Simulation summary

crystal  symmetry  system  functional  result
ordered Ta0.5Nb0.5C  Cm, monoclinic  [100] axis strained uniaxially by -4.5%  DFT (PBE)  volume 11 Å³/atom
monoclinic InSe  C2/m  +3.6% biaxial strain in the (001) plane, other dimensions held  PBE+D3(BJ)  average distance from each atom to its closest neighbor 2.724 angstrom; minimum distance from In to its nearest neighbors 2.724 angstrom; maximum first-shell bond length around indium 2.905 angstrom
Si5C3Ge2  P3m1  -  DFT (PBEsol)  heat of formation 0.1 eV per atom
SnGe2Se3  Cm, monoclinic  applied [001]–[010] shear of +3%  PET-OMAD-S (machine-learned potential)  E_strain 0.590 meV atom⁻¹; τ 0.282 GPa